Computed values

Crystal; Symmetry; Theory; Result
Tl2AgBr2Cl; Cmc2_1, #36; HSE; computed layer band gap 3.65 eV
TiBr2; P-3m1; HSE; computed layer band gap 2.66 eV
PuO2(SeO3); P2_1/m, #11; HSE; computed layer band gap 3.15 eV
UBr2Cl; Cmcm, #63; r2SCAN+rVV10; "computed layer band gap 0.83 eV; computed layer band gap with spin-orbit coupling 0.65 eV"
Pt2IrO6; C2/m; HSE; computed layer band gap 1.69 eV
C5H3CdN5O2; P2_1/c, #14; HSE; computed layer band gap 3.44 eV
chromium(III) iodide; R-3, #148; HSE; computed layer band gap 2.00 eV
bismuth(III) telluride; C2/m, #12; HSE; computed layer band gap 1.55 eV